crystal & symmetry & case & functional & surface energy [J/m2] \\
\hline
ZrS$_{2}$ & P2$_{1}$/c & (001)-oriented surface, 9.3 Å thick & PET-MAD-S 1.6+D3(BJ) (machine-learned potential) & 1.09 \\